First-principles data

a-InGaZnO4 at a low density of 5.53 g/cm³, Zn atom (bonded to 4 O; 3.60 Å from the defect) at an O vacancy (charge +2; the missing O was bonded to 3 In and 1 Ga; nearest metals Ga at 2.1 Å, In at 2.4 Å, In at 2.4 Å, In at 2.6 Å and In at 3.1 Å) | r2SCAN meta-GGA (remark: such values missed their lab check; a learned potential made the glass) | C_Q(⁶⁷Zn): 13.5 MHz | EFG tensor asymmetry: 0.72